At the HSE06 level, Mg_Si in beta-silicon nitride (charge -1, spin 1/2, about Cs symmetry, nucleus: N with 3 Si at 1.72 to 1.74 Å, 2.76 Å from the atom with the most spin, mean of 2 alike) shows a principal component of A(¹⁴N) with the smallest absolute value of -0.46 MHz, a principal component of A(¹⁴N) with the second-largest magnitude of -0.47 MHz, a largest-magnitude principal value of the ¹⁴N hyperfine tensor of 3.41 MHz and a core-polarization correction to the ¹⁴N Fermi-contact hyperfine coupling of -1.09 MHz.
At the HSE06 level, Sb_N in wurtzite gallium nitride in #186 (charge +2, spin 1, about C1 symmetry, nucleus: N with 4 Ga at 1.90 to 1.98 Å, 3.25 Å from the atom with the most spin, mean of 2 alike) (remark: the ground state is unsure) shows a principal component of A(¹⁴N) with the smallest absolute value of 3.08 MHz, a principal component of A(¹⁴N) with the second-largest magnitude of 3.11 MHz, a largest-magnitude principal value of the ¹⁴N hyperfine tensor of 10.7 MHz and a core-polarization correction to the ¹⁴N Fermi-contact hyperfine coupling of -2.47 MHz.